[rev-vdW-DF2] SiH adsorbed at the Ru/Si-terminated (110) face of CsCl-type RuSi: d_min(Si–Ru), adsorbate Si to surface Ru = 2.33 Å, minimum Si-Si bond length between adsorbate and surface = 2.53 Å, Si–H bond length in the adsorbate = 1.50 Å
[RPBE] SiH3Cl adsorbed on bare Ru(0001), coverage 0.99 per nm², reacted: split into SiCl (on Ru) and 3 × H (on Ru), 3 Si-H bonds opened: d_min(Si_ads-Ru_surf) = 2.36 Å